Q: What does SG4 give for CsK$_{3}$GaI$_{5}$ (cesium potassium gallium iodide) (P1) (remark: doubtful: it includes the strain energy of another functional's geometry)?
A: The alloy formation enthalpy from the I4 parent compounds K$_{4}$GaI$_{5}$ and Cs$_{4}$GaI$_{5}$ is 9.534 meV/atom.